DFT results

crystal & symmetry & functional & calculated energy gap [eV] \\
\hline
Al$_3$GaSiO$_8$ & Cm & hybrid DFT (HSE06) & 6.05 \\